Relaxed structures from a DFT study of interstitial O near the interface of amorphous HfO2 on monolayer WS2

They can include metastable forms and reference structures, such as a clean host or a free molecule. Learned potentials proposed many of the starting structures, and made any amorphous part.

A periodic cell (H8Hf46O97S32W16), relaxed in r2SCAN+rVV10:
199
Lattice="12.6808 0 0 0 10.9819 0 0 0 19.6542" pbc="T T T"
S 1.081 1.623 1.545
S 4.241 1.632 1.522
S 2.66 4.354 1.544
S 5.833 4.359 1.524
S 1.09 7.104 1.507
S 4.25 7.117 1.517
S 7.434 7.101 1.512
S 10.605 7.091 1.514
S 2.678 9.875 1.511
S 5.834 9.87 1.527
S 9.01 9.887 1.521
S 12.188 9.877 1.498
S 7.427 1.632 1.566
S 10.607 1.642 1.578
S 12.183 4.348 1.554
S 9.04 4.352 1.559
W 2.669 0.714 3.099
W 5.809 0.703 3.1
W 9.022 0.706 3.122
W 12.191 0.697 3.111
W 1.088 3.444 3.124
W 4.257 3.451 3.098
W 7.422 3.489 3.105
W 10.609 3.459 3.15
W 2.677 6.198 3.084
W 5.837 6.198 3.076
W 9.016 6.195 3.092
W 12.195 6.196 3.091
W 1.093 8.94 3.061
W 4.258 8.946 3.08
W 7.415 8.938 3.064
W 10.608 8.934 3.053
S 7.385 1.652 4.603
S 1.106 7.12 4.642
S 4.262 7.12 4.642
S 7.419 7.121 4.638
S 10.599 7.12 4.635
S 9.006 9.813 4.603
S 12.192 9.818 4.618
S 2.669 9.851 4.646
S 1.087 1.603 4.675
S 4.247 1.625 4.673
S 10.598 1.6 4.704
S 2.689 4.376 4.667
S 5.829 4.392 4.66
S 9.006 4.388 4.691
S 12.203 4.39 4.692
S 5.843 9.846 4.657
O 7.348 1.708 6.106
H 8.875 10.132 6.751
H 11.271 7.354 7.087
O 2.528 1.924 7.232
H 9.165 3.286 7.223
O 12.134 2.518 7.344
O 12.034 10.617 7.327
H 6.363 5.34 7.435
O 12.178 7.432 7.409
O 9.315 10.662 7.421
O 6.774 6.217 7.544
Hf 10.815 1.126 7.62
O 1.659 4.682 7.634
O 3.705 6.544 7.624
O 5.376 3.795 7.775
O 4.368 9.693 7.835
O 9.133 2.738 8.024
O 1.976 9.673 8.011
Hf 3.153 0.423 8.345
O 5.209 0.994 8.284
Hf 3.661 4.66 8.285
Hf 1.113 2.77 8.363
O 11.09 4.912 8.379
O 7.632 8.889 8.482
Hf 0.034 9.202 8.457
Hf 6.656 2.476 8.567
Hf 0.176 5.739 8.6
Hf 3.325 8.123 8.672
Hf 6.037 10.113 8.867
O 1.369 7.418 9.099
O 7.565 0.577 9.249
O 1.095 1.039 9.335
Hf 7.267 6.949 9.262
O 9.177 6.347 9.449
Hf 9.168 9.963 9.443
O 10.562 0.613 9.505
O 7.542 4.311 9.531
O 10.773 8.75 9.452
O 3.057 3.116 9.584
Hf 9.669 4.31 9.632
O 5.364 7.992 9.597
O 0.694 4.181 9.951
O 3.741 5.498 10.158
O 3.22 0.095 10.349
O 0.513 9.611 10.406
O 6.035 2.456 10.475
O 12.242 6.46 10.476
O 11.203 3.106 10.602
O 3.13 8.204 10.81
O 5.845 10.488 10.797
O 8.495 8.454 10.874
O 8.634 2.589 11.042
Hf 10.269 7.261 10.976
O 6.568 6.132 11.09
Hf 1.223 0.442 11.227
Hf 0.948 7.834 11.218
Hf 4.689 6.867 11.338
O 8.935 10.854 11.343
Hf 7.16 0.995 11.416
Hf 10.374 1.496 11.36
Hf 2.966 3.932 11.436
O 10.314 5.249 11.422
Hf 6.9 4.071 11.529
Hf 12.255 4.595 11.663
Hf 4.094 10.093 11.877
O 1.57 5.399 11.989
O 1.842 2.238 12.11
O 11.699 8.179 12.165
O 12.107 0.687 12.251
O 4.929 4.211 12.26
O 5.319 8.515 12.503
O 2.139 10.171 12.529
Hf 8.319 9.229 12.782
O 6.905 2.366 13.036
O 8.232 4.617 13.047
O 9.34 7.321 13.017
O 4.581 0.544 13.077
O 1.577 7.821 13.078
O 3.827 6.485 13.188
O 7.185 10.807 13.189
O 9.868 1.626 13.339
O 12.368 3.514 13.4
O 10.012 9.76 13.559
O 2.844 3.963 13.687
O 12.26 6.088 13.691
Hf 1.855 6.007 14.026
Hf 11.122 7.873 14.093
Hf 11.239 0.29 14.182
Hf 1.394 2.531 14.165
O 6.089 5.897 14.224
Hf 8.595 2.962 14.289
Hf 4.703 4.412 14.446
Hf 8.124 6.219 14.414
Hf 5.105 7.697 14.361
O 7.263 8.256 14.423
Hf 1.675 9.387 14.42
Hf 5.956 0.829 14.452
O 12.316 9.515 14.597
O 1.783 0.482 14.7
O 3.633 9.039 14.866
O 4.862 2.457 15.146
Hf 11.629 4.718 15.203
O 10.064 6.115 15.166
O 12.51 1.7 15.381
O 1.008 4.497 15.352
O 1.452 7.467 15.42
O 7.589 1.73 15.542
O 10.244 3.213 15.487
O 7.886 4.471 15.54
O 3.497 5.737 15.512
O 5.788 10.238 15.688
O 10.244 0.481 15.856
O 9.982 8.66 15.927
O 2.345 2.538 16.134
O 12.057 6.494 16.441
O 5.321 7.736 16.39
O 7.926 6.879 16.515
O 5.364 4.445 16.636
Hf 7.162 8.84 16.604
Hf 1.36 0.665 16.746
O 1.721 9.614 16.679
Hf 3.976 9.451 16.875
Hf 11.291 2.035 17.067
Hf 4.315 2.41 17.117
Hf 10.243 7.057 17.143
O 11.898 4.032 17.191
O 8.148 10.464 17.218
O 3.424 0.475 17.323
Hf 1.305 3.929 17.319
Hf 0.905 7.67 17.284
O 12.144 0.071 17.447
Hf 7.265 5.019 17.354
Hf 10.333 10.124 17.405
Hf 7.823 1.505 17.507
Hf 3.879 5.927 17.477
O 3.145 7.856 17.834
O 5.882 1.512 17.938
O 1.702 5.864 17.896
O 0.626 2.162 18.042
O 11.69 8.405 17.973
O 3.329 3.935 18.091
O 9.814 1.229 18.232
O 7.891 3.386 18.174
O 5.739 9.362 18.17
O 9.243 5.605 18.265
O 9.059 8.455 18.326
H 9.62 4.799 18.637
O 5.734 6.065 18.556
H 5.94 10.228 18.556
H 5.898 6.914 18.987
H 8.949 8.239 19.257

A periodic cell (H8Hf46O97S32W16, charge -1, net moment 1 μB), relaxed in r2SCAN+rVV10:
199
Lattice="12.6808 0 0 0 10.9819 0 0 0 19.6542" pbc="T T T"
S 3.005 4.171 1.446
S 10.935 6.89 1.449
S 12.534 9.654 1.446
S 1.408 1.431 1.494
S 4.565 1.406 1.475
S 7.739 1.417 1.46
S 10.931 1.42 1.493
S 12.528 4.14 1.486
S 6.173 4.171 1.459
S 9.36 4.151 1.47
S 1.416 6.909 1.472
S 4.562 6.937 1.511
S 7.745 6.911 1.463
S 3.009 9.669 1.484
S 6.166 9.668 1.5
S 9.349 9.674 1.473
W 6.163 0.511 3.049
W 9.326 0.511 3.031
W 12.498 0.475 3.042
W 4.58 3.258 3.018
W 7.763 3.253 3.02
W 2.999 5.971 3.05
W 6.168 5.999 3.033
W 9.337 5.991 3.017
W 12.517 5.984 3.031
W 1.423 8.74 3.034
W 7.751 8.738 3.031
W 10.949 8.729 3.003
W 2.988 0.508 3.056
W 10.919 3.245 3.055
W 1.46 3.274 3.063
W 4.588 8.763 3.065
S 1.383 1.406 4.603
S 4.577 1.433 4.612
S 7.746 1.433 4.601
S 10.902 1.401 4.608
S 3.081 4.183 4.588
S 6.182 4.163 4.582
S 9.332 4.175 4.604
S 12.508 4.172 4.618
S 1.412 6.909 4.61
S 4.592 6.915 4.611
S 7.757 6.909 4.59
S 10.917 6.903 4.568
S 9.355 9.631 4.554
S 12.518 9.623 4.587
S 2.99 9.659 4.621
S 6.186 9.664 4.625
O 3.558 4.266 6.031
H 8.963 10.082 6.706
H 11.275 7.406 6.972
O 2.359 1.909 7.218
H 8.975 3.396 7.204
O 11.864 10.618 7.309
O 12.01 2.55 7.361
O 12.126 7.476 7.423
O 9.103 10.761 7.376
H 6.314 5.399 7.485
Hf 10.692 1.158 7.563
O 6.699 6.291 7.581
O 3.59 6.664 7.603
O 1.474 4.743 7.666
O 5.395 3.907 7.902
O 4.273 9.759 7.882
O 8.899 2.796 7.965
O 1.878 9.743 8.037
Hf 3.576 4.734 8.099
O 5.145 1.073 8.291
Hf 1.01 2.816 8.348
Hf 3.066 0.484 8.36
O 11.019 4.92 8.443
O 7.522 8.956 8.513
Hf 12.631 9.26 8.473
Hf 0.073 5.812 8.627
Hf 6.58 2.575 8.703
Hf 3.235 8.176 8.723
Hf 5.941 10.188 8.898
O 1.264 7.486 9.136
O 7.475 0.642 9.299
Hf 7.163 7.029 9.301
O 0.989 1.104 9.366
Hf 9.059 10.041 9.441
O 10.43 0.708 9.468
O 2.987 3.186 9.473
O 9.086 6.405 9.459
O 10.665 8.826 9.455
O 7.454 4.397 9.624
O 5.249 8.037 9.636
Hf 9.564 4.37 9.686
O 0.707 4.218 10.073
O 3.567 5.608 10.084
O 3.129 0.139 10.363
O 0.411 9.662 10.425
O 12.12 6.519 10.492
O 5.919 2.522 10.567
O 11.12 3.183 10.636
O 5.762 10.557 10.832
O 3.024 8.244 10.877
O 8.396 8.525 10.882
O 8.545 2.633 11.037
Hf 10.16 7.337 10.981
O 6.488 6.225 11.133
Hf 1.135 0.489 11.244
Hf 0.849 7.875 11.248
Hf 2.711 4.04 11.277
Hf 10.292 1.55 11.353
O 10.195 5.318 11.45
Hf 4.561 6.827 11.372
O 8.855 10.908 11.356
Hf 7.08 1.06 11.464
Hf 6.767 4.168 11.582
Hf 12.139 4.685 11.708
Hf 4 10.105 11.877
O 1.435 5.574 11.993
O 1.733 2.299 12.097
O 4.776 4.433 12.191
O 11.586 8.243 12.176
O 12.007 0.739 12.257
O 5.239 8.546 12.498
O 2.054 10.232 12.553
Hf 8.215 9.292 12.796
O 9.23 7.389 13.027
O 4.491 0.543 13.105
O 6.781 2.455 13.063
O 8.136 4.678 13.06
O 1.434 7.907 13.121
O 7.119 10.895 13.23
O 9.768 1.695 13.332
O 3.702 6.588 13.257
O 12.266 3.581 13.413
O 2.704 4.06 13.632
O 9.91 9.824 13.568
O 12.135 6.147 13.701
Hf 1.738 6.086 14.045
Hf 11.012 7.946 14.104
Hf 11.138 0.36 14.189
Hf 1.299 2.606 14.156
O 5.977 5.97 14.222
Hf 8.49 3.019 14.303
Hf 4.557 4.504 14.409
Hf 8.015 6.283 14.423
Hf 5.02 7.793 14.37
O 7.171 8.326 14.444
Hf 1.571 9.463 14.442
Hf 5.841 0.887 14.476
O 12.207 9.587 14.614
O 1.676 0.555 14.703
O 3.524 9.1 14.887
O 4.734 2.537 15.103
Hf 11.518 4.784 15.225
O 9.956 6.181 15.176
O 12.404 1.769 15.381
O 0.894 4.566 15.359
O 10.141 3.274 15.495
O 7.787 4.531 15.536
O 3.356 5.758 15.537
O 1.341 7.536 15.452
O 7.484 1.796 15.558
O 5.682 10.28 15.691
O 10.136 0.546 15.858
O 9.867 8.721 15.927
O 2.237 2.614 16.123
O 5.212 7.79 16.409
O 11.945 6.558 16.463
O 7.813 6.923 16.509
O 5.263 4.5 16.615
Hf 7.06 8.889 16.636
Hf 1.257 0.738 16.749
O 1.611 9.686 16.701
Hf 3.868 9.517 16.891
Hf 11.188 2.096 17.076
Hf 4.211 2.501 17.085
Hf 10.124 7.119 17.149
O 11.79 4.094 17.204
O 8.041 10.533 17.209
O 3.323 0.55 17.302
Hf 1.199 3.999 17.323
Hf 0.792 7.738 17.308
O 12.036 0.136 17.445
Hf 7.166 5.064 17.352
Hf 10.22 10.191 17.409
Hf 7.716 1.564 17.524
Hf 3.777 5.994 17.479
O 3.035 7.918 17.846
O 5.768 1.59 17.908
O 1.59 5.931 17.9
O 0.525 2.226 18.04
O 11.549 8.479 17.98
O 3.221 4.006 18.068
O 9.715 1.281 18.235
O 7.81 3.439 18.172
O 5.619 9.446 18.178
O 9.133 5.662 18.26
O 8.881 8.504 18.287
O 5.649 6.079 18.536
H 5.816 10.312 18.566
H 9.509 4.881 18.684
H 5.805 6.854 19.088
H 8.738 8.313 19.22

A periodic cell (H8Hf46O97S32W16, charge -1, net moment 1 μB), relaxed in r2SCAN+rVV10:
199
Lattice="12.6808 0 0 0 10.9819 0 0 0 19.6542" pbc="T T T"
S 0.773 6.772 1.44
S 3.968 6.778 1.449
S 2.372 9.529 1.445
S 0.764 1.291 1.498
S 3.967 1.273 1.464
S 7.147 1.298 1.544
S 2.36 4.013 1.462
S 5.56 4.027 1.48
S 8.726 4.036 1.549
S 11.87 4.024 1.504
S 7.162 6.796 1.513
S 10.293 6.791 1.511
S 5.55 9.546 1.515
S 11.859 9.561 1.485
S 10.294 1.306 1.586
S 8.701 9.575 1.56
W 2.381 0.371 3.035
W 3.959 3.102 3.011
W 2.373 5.865 2.999
W 5.547 5.871 3.031
W 11.895 5.871 3.047
W 0.781 8.599 3.005
W 3.952 8.607 3.023
W 5.513 0.38 3.091
W 8.708 0.395 3.14
W 11.902 0.374 3.099
W 0.794 3.12 3.061
W 7.119 3.133 3.091
W 10.311 3.146 3.119
W 8.719 5.877 3.089
W 7.117 8.608 3.079
W 10.308 8.619 3.069
S 0.825 1.292 4.633
S 2.397 4.048 4.586
S 5.507 4.048 4.61
S 11.922 4.072 4.639
S 0.82 6.778 4.579
S 3.946 6.777 4.573
S 7.107 6.779 4.628
S 10.32 6.787 4.634
S 2.35 9.498 4.569
S 5.519 9.505 4.628
S 8.704 9.498 4.636
S 11.914 9.497 4.606
S 3.909 1.168 4.692
S 7.094 1.309 4.68
S 10.326 1.308 4.688
S 8.702 4.059 4.668
O 3.827 0.389 6.043
H 9.011 10.114 6.723
H 11.346 7.55 7.016
H 9.099 3.449 7.182
O 12.057 10.725 7.245
O 12.172 2.602 7.344
O 2.739 2.414 7.365
O 12.238 7.601 7.382
O 9.313 10.747 7.385
Hf 10.835 1.22 7.532
H 6.405 5.468 7.491
O 6.872 6.316 7.604
O 1.667 4.866 7.656
O 3.792 6.587 7.733
O 9.048 2.846 7.944
O 5.482 3.906 7.857
O 2.072 9.809 7.931
O 4.5 9.765 7.905
Hf 3.289 0.608 8.13
O 5.351 1.131 8.305
Hf 3.693 4.657 8.311
Hf 1.119 2.948 8.406
O 11.133 5.029 8.355
Hf 0.153 9.373 8.402
O 7.716 8.989 8.525
Hf 0.21 5.912 8.588
Hf 6.76 2.628 8.696
Hf 3.405 8.238 8.66
Hf 6.138 10.238 8.892
O 1.418 7.588 9.08
O 1.201 1.138 9.222
O 7.675 0.711 9.286
Hf 7.354 7.047 9.316
O 10.615 0.755 9.441
Hf 9.258 10.072 9.437
O 9.278 6.477 9.471
O 10.866 8.879 9.457
Hf 9.759 4.439 9.648
O 7.631 4.469 9.608
O 5.468 8.088 9.643
O 3.062 3.252 9.719
O 0.683 4.339 9.918
O 3.337 0.186 10.238
O 3.901 5.546 10.218
O 0.593 9.78 10.364
O 12.345 6.604 10.504
O 6.119 2.578 10.566
O 11.281 3.228 10.605
O 3.205 8.315 10.781
O 5.978 10.598 10.825
O 8.598 8.57 10.898
O 8.729 2.694 11.03
Hf 10.374 7.393 10.983
Hf 1.378 0.592 11.136
O 6.67 6.258 11.178
Hf 1.026 8.021 11.196
Hf 10.492 1.594 11.331
Hf 4.779 6.999 11.323
O 9.057 10.959 11.349
O 10.412 5.374 11.419
Hf 7.287 1.102 11.451
Hf 3.15 4.046 11.536
Hf 7.02 4.196 11.603
Hf 12.357 4.721 11.674
Hf 4.186 10.232 11.818
O 1.68 5.439 12.015
O 1.965 2.335 12.135
O 12.23 0.805 12.2
O 11.802 8.331 12.172
O 5.087 4.269 12.373
O 5.363 8.65 12.52
O 2.226 10.291 12.476
Hf 8.438 9.339 12.799
O 9.459 7.434 13.036
O 1.69 7.923 13.048
O 4.693 0.661 13.05
O 7.046 2.464 13.072
O 8.375 4.719 13.08
O 3.932 6.567 13.184
O 7.307 10.914 13.211
O 9.988 1.744 13.316
O 12.47 3.615 13.407
O 10.13 9.877 13.566
O 2.966 4.057 13.749
O 12.357 6.193 13.675
Hf 1.965 6.115 14.023
Hf 11.367 0.412 14.146
Hf 11.24 7.986 14.101
Hf 1.504 2.631 14.166
Hf 8.715 3.053 14.316
O 6.201 6.009 14.26
Hf 8.235 6.33 14.433
Hf 5.196 7.8 14.357
O 7.364 8.362 14.422
Hf 1.788 9.502 14.387
Hf 6.05 0.936 14.45
Hf 4.822 4.521 14.507
O 12.435 9.639 14.584
O 1.907 0.586 14.691
O 3.725 9.136 14.875
O 4.967 2.546 15.173
Hf 11.742 4.819 15.2
O 10.169 6.203 15.177
O 12.626 1.794 15.377
O 1.116 4.61 15.358
O 1.532 7.585 15.394
O 10.363 3.306 15.497
O 3.606 5.878 15.528
O 7.696 1.824 15.56
O 7.986 4.57 15.551
O 5.882 10.345 15.676
O 10.372 0.574 15.827
O 10.116 8.743 15.906
O 2.447 2.639 16.144
O 12.167 6.589 16.433
O 5.422 7.855 16.391
O 8.035 6.988 16.524
O 5.46 4.544 16.644
Hf 7.249 8.945 16.599
Hf 1.462 0.764 16.742
O 1.821 9.718 16.667
Hf 4.072 9.555 16.875
Hf 11.401 2.134 17.063
Hf 4.408 2.501 17.136
Hf 10.357 7.147 17.146
O 12.005 4.132 17.192
O 8.264 10.556 17.194
O 3.517 0.574 17.328
Hf 1.409 4.029 17.326
Hf 1.013 7.778 17.27
O 12.251 0.172 17.449
Hf 7.37 5.116 17.363
Hf 10.449 10.22 17.37
Hf 7.912 1.59 17.521
Hf 3.97 6.033 17.5
O 3.24 7.965 17.831
O 5.969 1.589 17.945
O 1.805 5.97 17.887
O 11.813 8.503 17.949
O 0.729 2.26 18.04
O 3.427 4.04 18.096
O 9.914 1.335 18.201
O 7.965 3.47 18.169
O 9.351 5.672 18.242
O 5.843 9.499 18.157
O 9.207 8.56 18.315
O 5.83 6.149 18.541
H 6.025 10.371 18.54
H 9.734 4.883 18.642
H 6.008 6.941 19.063
H 9.118 8.444 19.267

A periodic cell (H8Hf46O97S32W16), relaxed in HSE06+D3(BJ):
199
Lattice="12.6808 0 0 0 10.9819 0 0 0 19.6542" pbc="T T T"
S 1.561 1.47 1.474
S 4.722 1.458 1.476
S 7.879 1.482 1.474
S 11.074 1.488 1.484
S 3.143 4.235 1.537
S 6.33 4.243 1.469
S 9.495 4.213 1.481
S 12.653 4.222 1.476
S 1.552 6.984 1.474
S 4.729 7.015 1.519
S 7.885 6.97 1.482
S 11.072 6.955 1.459
S 3.156 9.724 1.496
S 6.309 9.725 1.508
S 9.488 9.732 1.474
S 12.671 9.721 1.451
W 3.136 0.572 3.045
W 6.306 0.568 3.046
W 9.475 0.572 3.015
W 12.658 0.553 3.022
W 1.526 3.286 3.045
W 4.78 3.289 3.013
W 7.9 3.319 3.021
W 11.074 3.316 3.04
W 3.145 6.114 3.042
W 6.31 6.063 3.043
W 9.48 6.053 3.015
W 12.66 6.053 3.026
W 1.555 8.803 3.026
W 7.898 8.801 3.029
W 11.086 8.797 2.994
W 4.735 8.817 3.068
S 3.19 4.233 4.462
S 11.059 6.973 4.546
S 9.504 9.701 4.535
S 1.532 1.461 4.582
S 4.725 1.487 4.597
S 7.899 1.491 4.578
S 11.05 1.465 4.573
S 6.326 4.227 4.584
S 9.481 4.233 4.581
S 12.649 4.235 4.595
S 1.546 6.983 4.595
S 4.737 6.983 4.614
S 7.906 6.973 4.582
S 3.127 9.724 4.599
S 6.332 9.725 4.609
S 12.654 9.702 4.561
O 3.36 4.234 5.924
H 9.014 10.059 6.712
H 11.191 7.371 7.044
O 2.319 1.876 7.225
H 8.966 3.375 7.204
O 11.804 10.58 7.299
O 11.98 2.522 7.364
O 12.069 7.445 7.425
O 9.062 10.755 7.368
H 6.281 5.384 7.481
Hf 10.663 1.137 7.595
O 6.685 6.263 7.56
O 3.539 6.628 7.57
O 1.432 4.717 7.675
O 5.325 3.875 7.84
O 8.879 2.767 7.949
O 4.222 9.727 7.884
O 1.829 9.701 8.016
Hf 3.523 4.713 8.103
O 5.089 1.043 8.276
Hf 3.005 0.439 8.359
Hf 0.977 2.789 8.359
O 10.964 4.91 8.442
O 7.474 8.947 8.515
Hf 12.582 9.231 8.473
Hf 0.024 5.781 8.636
Hf 6.509 2.556 8.694
Hf 3.187 8.137 8.706
Hf 5.891 10.177 8.888
O 1.213 7.461 9.126
O 7.42 0.632 9.289
Hf 7.113 7.02 9.285
O 0.954 1.07 9.361
O 10.61 8.799 9.443
Hf 9.012 10.021 9.444
O 10.396 0.676 9.483
O 2.932 3.176 9.469
O 9.022 6.377 9.471
O 7.406 4.338 9.607
O 5.198 7.997 9.616
Hf 9.517 4.351 9.686
O 0.645 4.19 10.07
O 3.529 5.575 10.058
O 3.08 0.106 10.358
O 0.369 9.635 10.419
O 12.08 6.495 10.491
O 5.866 2.501 10.558
O 11.056 3.165 10.642
O 5.717 10.525 10.819
O 2.981 8.209 10.855
O 8.362 8.51 10.882
Hf 10.117 7.313 10.976
O 8.491 2.608 11.058
O 6.432 6.188 11.098
Hf 1.091 0.462 11.246
Hf 0.809 7.85 11.245
Hf 2.666 4.013 11.285
O 8.801 10.893 11.35
Hf 10.239 1.533 11.366
O 10.154 5.301 11.444
Hf 4.514 6.8 11.361
Hf 7.024 1.039 11.46
Hf 6.722 4.14 11.575
Hf 12.091 4.662 11.708
Hf 3.96 10.085 11.872
O 1.395 5.546 11.986
O 1.693 2.276 12.092
O 4.729 4.411 12.182
O 11.545 8.212 12.166
O 11.963 0.723 12.254
O 5.174 8.509 12.485
O 2.016 10.21 12.547
Hf 8.184 9.279 12.794
O 9.188 7.378 13.026
O 4.468 0.526 13.082
O 6.735 2.434 13.059
O 8.079 4.663 13.062
O 1.403 7.883 13.113
O 7.075 10.873 13.221
O 9.731 1.676 13.339
O 3.667 6.548 13.257
O 12.233 3.566 13.409
O 2.66 4.037 13.623
O 9.876 9.806 13.564
O 12.098 6.127 13.706
Hf 1.691 6.062 14.038
Hf 10.972 7.935 14.09
Hf 11.105 0.341 14.188
Hf 1.256 2.587 14.155
O 5.936 5.95 14.227
Hf 8.454 3.008 14.298
Hf 4.509 4.491 14.397
Hf 7.977 6.269 14.426
Hf 4.976 7.768 14.359
O 7.124 8.309 14.432
Hf 1.535 9.439 14.436
Hf 5.802 0.88 14.462
O 12.173 9.569 14.592
O 1.629 0.531 14.702
O 3.489 9.082 14.88
O 4.695 2.524 15.103
Hf 11.481 4.771 15.228
O 9.923 6.181 15.175
O 12.369 1.75 15.38
O 0.854 4.537 15.355
O 1.291 7.516 15.441
O 7.446 1.783 15.546
O 10.105 3.265 15.485
O 7.756 4.524 15.539
O 3.308 5.727 15.535
O 5.645 10.279 15.695
O 10.108 0.529 15.861
O 9.857 8.709 15.932
O 2.199 2.59 16.123
O 5.17 7.788 16.398
O 11.909 6.514 16.489
O 7.767 6.924 16.513
O 5.215 4.482 16.627
Hf 7.006 8.89 16.618
Hf 1.226 0.716 16.745
O 1.583 9.662 16.694
Hf 3.826 9.49 16.884
Hf 11.157 2.069 17.07
Hf 4.175 2.478 17.084
Hf 10.096 7.11 17.149
O 11.756 4.057 17.202
O 8.005 10.513 17.219
O 3.285 0.529 17.307
Hf 1.158 3.971 17.319
Hf 7.124 5.053 17.346
Hf 0.759 7.707 17.299
Hf 10.191 10.175 17.407
O 12.004 0.12 17.45
Hf 7.685 1.551 17.508
Hf 3.728 5.956 17.473
O 2.997 7.888 17.843
O 5.739 1.58 17.907
O 1.558 5.9 17.908
O 0.497 2.2 18.043
O 11.538 8.454 17.981
O 3.177 3.974 18.086
O 9.678 1.266 18.233
O 7.767 3.428 18.165
O 5.58 9.427 18.183
O 9.093 5.655 18.265
O 8.891 8.5 18.309
O 5.598 6.072 18.543
H 5.775 10.301 18.541
H 9.468 4.853 18.636
H 5.752 6.91 18.985
H 8.749 8.296 19.234
